[r2SCAN+rVV10] Sn2P2S6 (P1): density = 3.34 g/cm³, cohesive energy = 3.66 eV/atom; vs observed: Sn2P2S6 (Pc): density 3.54 g/cm³ (298 K)
[r2SCAN] cubic La5Mg2Rh3 (I213), spin-unpolarized: density = 6.62 g/cm³, cohesive energy = 4.52 eV/atom, states at Fermi level = 0.75 per eV per atom
[PBE] Sc2SnB2 (P-6m2), no spin: density = 5.06 g/cm³, cohesive energy = 5.50 eV/atom, states at Fermi level = 0.66 per eV per atom
[r2SCAN] rhombohedral U2ON (R-3m): density = 14.37 g/cm³, energy above competing phases = 67 meV/atom, cohesive energy = 6.71 eV/atom